DFT (LDA) predicts that KNaTe (F-43m, #216) has an energy of mixing ΔE_mix (reference states: K2Te and Na2Te, both in space group Fm-3m) of 36.76 meV per atom.